Calculated properties

Q: What does HSE06 give for cubic V₄TiZr (F4̄3m)?
A: The D(E) averaged from about 0.2 eV below to about 0.2 eV above EF is 1.677 states/eV per atom.

Q: What does LDA give for Y3Au2 (Cmmm)?
A: The D(E) averaged from about 0.2 eV below to about 0.2 eV above EF is 1.121 states/eV per atom.

Task: estimate the LDA result for tetragonal AlGa₂Ir₃ (P4/mmm) (under biaxial strain of -0.75% in the (001) plane) (remark: doubtful: the average over energy may be far from the value at the Fermi level itself, and can even change the other way).
Answer: D(E) averaged from about 0.2 eV below to about 0.2 eV above EF 0.354 states/eV per atom

Task: estimate the HSE06 result for cubic CdRhIrTi (F4̄3m).
Answer: D(E) averaged from about 0.2 eV below to about 0.2 eV above EF 0.107 states/eV per atom, Hill-averaged shear modulus GH 87.29 GPa, E_VRH 230.6 GPa, Poisson's ratio (Voigt–Reuss–Hill average) 0.321, polycrystalline longitudinal sound velocity 5.161 km/s and speed of sound (shear waves, polycrystal) 2.652 km/s

Task: estimate the PBEsol result for VPd (Pmma) (+1.5% uniaxial strain along [100]).
Answer: D(E) averaged from about 0.2 eV below to about 0.2 eV above EF 1.247 states/eV per atom, Fermi-surface average of vF 2.725 10⁵ m/s, elastic strain energy 2.781 meV per atom and longitudinal stress in uniaxial tension (+) or compression (−) 4.168 GPa

Task: estimate the r²SCAN result for rhombohedral Sn₂Ag₂AuSb (R3̄m).
Answer: D(E) averaged from about 0.2 eV below to about 0.2 eV above EF 0.483 states/eV per atom, direction-averaged Drude plasma frequency 7.138 eV, in-plane Drude plasma frequency 7.957 eV, intraband plasma energy for polarisation parallel to the c axis 5.124 eV, ⟨ρλ⟩ (orientational average) 9.856 10⁻¹⁶ Ω m² and in-plane ρ0 × λ (⊥ c) 7.947 10⁻¹⁶ Ω m²

Task: estimate the PBEsol result for MoPt2Au (P4/mmm) (on the lattice of MoPt2Cu).
Answer: D(E) averaged from about 0.2 eV below to about 0.2 eV above EF 0.515 states/eV per atom and Fermi-surface average of vF 5.394 10⁵ m/s

Task: estimate the r²SCAN result for rhombohedral Nb₃TiTa₂ (R3̄m) (keeping the Ta₂Nb₃V lattice).
Answer: D(E) averaged from about 0.2 eV below to about 0.2 eV above EF 1.192 states/eV per atom

Q: What does LDA give for tetragonal Al₃Ru₂ (I4/mmm) (uniaxial [100] strain of +1%)?
A: The D(E) averaged from about 0.2 eV below to about 0.2 eV above EF is 0.270 states/eV per atom, the elastic strain energy is 1.111 meV per atom and the longitudinal stress in uniaxial tension (+) or compression (−) is 2.749 GPa.

Q: What does OFR2 give for cubic Nb₃Hf (Fm3̄m)?
A: The D(E) averaged from about 0.2 eV below to about 0.2 eV above EF is 1.637 states/eV per atom and the Fermi-surface average of vF is 4.509 10⁵ m/s.

Task: estimate the vdW-DF result for tetragonal Mg₂SrSi₂ (I4/mmm) (keeping the BaMg₂Si₂ lattice).
Answer: D(E) averaged from about 0.2 eV below to about 0.2 eV above EF 0.245 states/eV per atom

Task: estimate the LAK result for Hf3Si2 (P4/mbm) (-3% biaxial strain in the (110) plane).
Answer: D(E) averaged from about 0.2 eV below to about 0.2 eV above EF 0.580 states/eV per atom

Task: estimate the LDA result for TiAu4 (I4/m) (remark: doubtful: the average over energy may be far from the value at the Fermi level itself, and can even change the other way).
Answer: D(E) averaged from about 0.2 eV below to about 0.2 eV above EF 0.691 states/eV per atom

Task: estimate the HSE12s result for tetragonal RuWTi₄ (P4/mmm).
Answer: D(E) averaged from about 0.2 eV below to about 0.2 eV above EF 1.208 states/eV per atom

Q: What does PBEsol give for HfV3C4 (Pm-3m)?
A: The D(E) averaged from about 0.2 eV below to about 0.2 eV above EF is 0.531 states/eV per atom, the Hill-averaged shear modulus GH is 203.6 GPa, the E_VRH is 495.6 GPa, the C11 is 622.6 GPa, the C12 is 126.6 GPa and the C44 is 178.4 GPa.

Task: estimate the PBEsol result for orthorhombic Ga₂AgCaSi (Imm2).
Answer: D(E) averaged from about 0.2 eV below to about 0.2 eV above EF 0.204 states/eV per atom, Hill-averaged shear modulus GH 37.05 GPa, E_VRH 95.03 GPa, direction-averaged Drude plasma frequency 4.631 eV, ⟨ρλ⟩ (orientational average) 20.50 10⁻¹⁶ Ω m² and Poisson's ratio (Voigt–Reuss–Hill average) 0.282

Task: estimate the LDA result for cubic AgAuIn₂ (Fm3̄m) (keeping the Mg₂AuAg lattice).
Answer: D(E) averaged from about 0.2 eV below to about 0.2 eV above EF 0.409 states/eV per atom

Task: estimate the LDA result for CaMg2Cu2 (I4/mmm).
Answer: D(E) averaged from about 0.2 eV below to about 0.2 eV above EF 0.484 states/eV per atom

Task: estimate the vdW-DF3-opt1 result for hexagonal GaMg (P6̄m2).
Answer: D(E) averaged from about 0.2 eV below to about 0.2 eV above EF 0.363 states/eV per atom and Fermi-surface average of vF 12.15 10⁵ m/s

Q: What does SCAN give for tetragonal HfFe₄Si₃ (P4/mmm) (under biaxial strain of -1% in the (001) plane) (remark: doubtful: the average over energy may be far from the value at the Fermi level itself, and can even change the other way)?
A: The D(E) averaged from about 0.2 eV below to about 0.2 eV above EF is 0.256 states/eV per atom.

Task: estimate the PBEsol+SOC result for T′-phase lanthanum cuprate.
Answer: D(E) averaged from about 0.2 eV below to about 0.2 eV above EF 0.153 states/eV per atom

Q: What does HSE12 give for monoclinic Sn₄Cu₃ (C2/m)?
A: The D(E) averaged from about 0.2 eV below to about 0.2 eV above EF is 0.296 states/eV per atom.

Q: What does TASK give for orthorhombic Pb₂Si₅C (Cmm2)?
A: The D(E) averaged from about 0.2 eV below to about 0.2 eV above EF is 0.243 states/eV per atom.

Q: What does BLYP give for IrAuIn2 (Pmmm)?
A: The D(E) averaged from about 0.2 eV below to about 0.2 eV above EF is 0.406 states/eV per atom and the Fermi-surface average of vF is 6.965 10⁵ m/s.

Task: estimate the PBEsol result for orthorhombic CuPd₄La (Cmmm).
Answer: D(E) averaged from about 0.2 eV below to about 0.2 eV above EF 0.508 states/eV per atom, Hill-averaged shear modulus GH 51.44 GPa, E_VRH 137.9 GPa, direction-averaged Drude plasma frequency 3.999 eV, ⟨ρλ⟩ (orientational average) 15.11 10⁻¹⁶ Ω m² and Poisson's ratio (Voigt–Reuss–Hill average) 0.340

Task: estimate the r²SCAN result for orthorhombic TiTaCN (Pmm2).
Answer: D(E) averaged from about 0.2 eV below to about 0.2 eV above EF 0.640 states/eV per atom, Fermi-surface average of vF 2.805 10⁵ m/s, direction-averaged Drude plasma frequency 3.785 eV and ⟨ρλ⟩ (orientational average) 11.43 10⁻¹⁶ Ω m²

Q: What does SCAN give for RuIr7 (Fm-3m) (remark: doubtful)?
A: The D(E) averaged from about 0.2 eV below to about 0.2 eV above EF is 0.910 states/eV per atom.

Q: What does r2SCAN+SOC give for cubic Zn₃Au (Pm3̄m) (keeping the AuNi₃ lattice)?
A: The D(E) averaged from about 0.2 eV below to about 0.2 eV above EF is 0.178 states/eV per atom.

Q: What does AM05 give for tetragonal Pt₃Hf₂ (I4/mmm)?
A: The D(E) averaged from about 0.2 eV below to about 0.2 eV above EF is 0.424 states/eV per atom.

Task: estimate the r²SCAN result for rhombohedral NiBa₂Ge (R3m) (keeping the Ba₂PdGe lattice).
Answer: D(E) averaged from about 0.2 eV below to about 0.2 eV above EF 0.903 states/eV per atom, Fermi-surface average of vF 2.351 10⁵ m/s, direction-averaged Drude plasma frequency 1.973 eV, in-plane Drude plasma frequency 2.329 eV, intraband plasma energy for polarisation parallel to the c axis 0.907 eV and ⟨ρλ⟩ (orientational average) 49.39 10⁻¹⁶ Ω m²

Q: What does r²SCAN give for tetragonal Nb₄Ta₃ (I4/mmm) (biaxially strained by -2.4% in the (001) plane, cell otherwise fixed)?
A: The D(E) averaged from about 0.2 eV below to about 0.2 eV above EF is 1.346 states/eV per atom, the elastic strain energy is 27.61 meV per atom and the mean biaxial stress (tension positive) is -10.71 GPa.

Task: estimate the r²SCAN result for tetragonal LuCaS₂ (P4/mmm).
Answer: D(E) averaged from about 0.2 eV below to about 0.2 eV above EF 0.267 states/eV per atom, Fermi-surface average of vF 8.416 10⁵ m/s, Hill-averaged shear modulus GH 56.91 GPa, E_VRH 139.8 GPa, C11 151.2 GPa and C12 80.26 GPa